- CrNi₅Zn₄ (110) (No. 123), thickness t = 5.5 Å: MACE-MPA-0 (machine-learned potential) E_surf 1.7 J/m²
- InBi₃Te₄ (100) (No. 139), thickness t = 6.4 Å: HSE06 hybrid DFT (remark: doubtful: it includes the strain energy of another functional's geometry) E_surf 0.2 J/m²
- ScPd2In7 (I4/mmm), (100) surface, 4.5 Å film: HSE06 hybrid DFT (remark: doubtful: it includes the strain energy of another functional's geometry) E_surf 0.9 J/m²
- Sr₂ZnO₃ (001) (No. 15), thickness t = 5.9 Å: r2SCAN meta-GGA E_surf 1.1 J/m²
- zinc oxide (11-20) (No. 160), thickness t = 6.4 Å: r2SCAN+D3(BJ)-ATM E_surf 1.3 J/m²
- KScSe2 (R-3m), (11-20) surface, 3.9 Å film: HSE06 hybrid DFT E_surf 0.3 J/m²
- CaMn₂Bi₂ (010) (No. 11), thickness t = 6.1 Å: SevenNet-l3i5 (machine-learned potential) (remark: not the ground state) E_surf 0.6 J/m²
- Mg₂ZnN₂ (110) (No. 139), thickness t = 11.1 Å: HSE06 hybrid DFT E_surf 0.6 J/m²